Compound; Case; Functional; Remark; Result
wurtzite-type AlN with magnesium substituted on 16.7% and silicon on 16.7% of the cation sites; (0001)-oriented film at +3% biaxial strain, single Al₃₂Mg₈Si₈N₄₈ special quasirandom structure, monodomain; LDA; not checked against measurements; "elastic constant C11 314 GPa; elastic constant C12 97 GPa; elastic constant C13 108 GPa; elastic constant C33 248 GPa; elastic constant C44 118 GPa"
wurtzite-type Al₀.₇₅Sc₀.₂₅N with zinc substituted on 4.17% and silicon on 4.17% of the cation sites; no applied stress, one SQS realization with cell contents Al₃₂Sc₁₂Si₂Zn₂N₄₈, uniformly poled (one domain); r2SCAN; not checked against measurements; "elastic constant C11 326 GPa; elastic constant C12 144 GPa; elastic constant C13 126 GPa; elastic constant C33 252 GPa; elastic constant C44 102 GPa"
wurtzite-type GaN substituted with magnesium on 18.8% of the cation sites and compensating nitrogen vacancies on 6.25% of the nitrogen sites; no applied stress, one SQS realization with cell contents Ga₃₉Mg₉N₄₅, uniformly poled (one domain); PBEsol; not checked against measurements; "elastic constant C11 249 GPa; elastic constant C12 104 GPa; elastic constant C13 80 GPa; elastic constant C33 279 GPa; elastic constant C44 68 GPa"
titanium-doped Hf₀.₅Zr₀.₅O₂ in the polar Pca2_1 phase, Ti on 25% of cation sites; cell and ions relaxed to zero stress, single Hf₁₂Zr₁₂Ti₈O₆₄ SQS cell, single-domain state, 1 along the long axis, 3 along P measured from the fluorite phase; LDA; not checked against measurements; "elastic constant C11 349 GPa; elastic constant C22 390 GPa; elastic constant C33 376 GPa; elastic constant C23 125 GPa; elastic constant C13 98 GPa; elastic constant C12 134 GPa"
wurtzite-type GaN with calcium substituted on 4.17% and zirconium on 4.17% of the cation sites; no applied stress, one SQS realization with cell contents Ga₄₄Ca₂Zr₂N₄₈, uniformly poled (one domain); LDA; not checked against measurements; "elastic constant C11 329 GPa; elastic constant C12 139 GPa; elastic constant C13 110 GPa; elastic constant C33 343 GPa; elastic constant C44 86 GPa"
Lu-doped wurtzite GaN with Lu on 8.33% of cation sites; (0001)-oriented film at +2% biaxial strain, single Ga₄₄Lu₄N₄₈ special quasirandom structure, monodomain; r²SCAN+rVV10; not checked against measurements; "elastic constant C11 301 GPa; elastic constant C12 111 GPa; elastic constant C13 100 GPa; elastic constant C33 305 GPa; elastic constant C44 93 GPa"
wurtzite-type GaN with zinc substituted on 4.17% and silicon on 4.17% of the cation sites; no applied stress, one SQS realization with cell contents Ga₄₄Zn₂Si₂N₄₈, uniformly poled (one domain); PBEsol; not checked against measurements; "elastic constant C11 343 GPa; elastic constant C12 128 GPa; elastic constant C13 94 GPa; elastic constant C33 382 GPa; elastic constant C44 91 GPa"
wurtzite-type GaN with beryllium substituted on 4.17% and tin on 4.17% of the cation sites; no applied stress, one SQS realization with cell contents Ga₄₄Be₂Sn₂N₄₈, uniformly poled (one domain); PBEsol; not checked against measurements; "elastic constant C11 338 GPa; elastic constant C12 125 GPa; elastic constant C13 92 GPa; elastic constant C33 374 GPa; elastic constant C44 90 GPa"